First-principles data

Hf4S2Se5Te [Pm], As substituting for Se (site 4 of 5), 1 in 20 / rVV10 / substitution energy E_sub: 1.91 eV
Cu4Pd [C2/m, monoclinic], gold-on-palladium substitution, 1 in 6 / HSE06 hybrid DFT / substitution energy E_sub: 0.38 eV
Ga3Al2As5 [I-4m2], Zn substituting for Ga (site 2 of 2), 1 in 9 / PET-MAD-S 1.6 (machine-learned potential) / substitution energy E_sub: 0.57 eV
D022 Pt3V [I4/mmm, tetragonal], iron-on-platinum substitution (site 2 of 2), 1 in 24 / SevenNet-0 (machine-learned potential) / substitution energy E_sub: 0.39 eV
As3BIn2 [P3m1, trigonal], iron-on-indium substitution (site 4 of 4), 1 in 16 / GGA-PBEsol / substitution energy E_sub: 0.66 eV
Si4CGe3 [Pmm2], B substituting for C, 1 in 4 / PET-OMAD-S (machine-learned potential) / substitution energy E_sub: -0.72 eV
Co3Si [P6_3/mmc, hexagonal], titanium-on-cobalt substitution, 1 in 18 / r2SCAN meta-GGA / substitution energy E_sub: -1.04 eV
δ-tungsten mononitride [P-6m2, hexagonal], zirconium-on-tungsten substitution, 1 in 18 / r2SCAN meta-GGA / substitution energy E_sub: -3.74 eV
InLa3Ru [R3c, rhombohedral], lead-on-indium substitution, 1 in 6 / HSE06 hybrid DFT (remark: doubtful: it includes the strain energy of another functional's geometry) / substitution energy E_sub: -0.48 eV
CSScY [R3m, rhombohedral], lead-on-yttrium substitution, 1 in 13 / GGA-PBEsol / substitution energy E_sub: 4.28 eV
TaVAl6 [P4/mmm], Ti substituting for Ta, 1 in 4 / WC (remark: doubtful: it includes the strain energy of another functional's geometry) / substitution energy E_sub: -0.44 eV
Nb3V2N5 [P-6m2], P substituting for N (next to 3 Nb and 3 V), 1 in 20 / GGA-PBEsol / substitution energy E_sub: 2.83 eV
Co2LaPSi [I4mm, tetragonal], selenium-on-phosphorus substitution, 1 in 5 / HSE06 hybrid DFT (remark: doubtful) / substitution energy E_sub: 0.52 eV
WC-type ruthenium monoboride, lead-on-ruthenium substitution, 1 in 18 / MACE-MPA-0 (machine-learned potential) / substitution energy E_sub: 4.66 eV
tetragonal lanthanum vanadate, cadmium-on-vanadium substitution, 1 in 6 / r2SCAN meta-GGA (remark: doubtful) / substitution energy E_sub: 12.71 eV
Ca2Ru2O7 [I41/amd], Pb substituting for Ru, 1 in 8 / vdW-DF2 (remark: doubtful: it includes the strain energy of another functional's geometry) / substitution energy E_sub: 2.40 eV